With HSE06 on r²SCAN+rVV10 geometries, we obtain for scandium-doped Hf0.5Zr0.5O2 in the polar Pca2_1 phase, Sc on 12.5% of cation sites with compensating V_O on 3.12% of O sites (zero external stress, random alloy modelled by one Hf14Zr14Sc4O62 SQS) (remark: not checked against measurements) a theoretical band gap (counting any defect levels) of 5.25 eV.